NiO₂ [Fm3̄m]
functional: GAM
remark: doubtful: it includes the strain energy of another functional's geometry
E − E(P3̄m1): 387.5 meV per atom